Calculated properties

We ran r²SCAN+rVV10 on the (111) facet of BaPbCl2F2 [P4mm] and found that its E_surf is 0.50 J m⁻². We ran r²SCAN on YPdPt4Al2 [I4/mmm] and found that its mean atomic volume is 15.8 A^3/atom.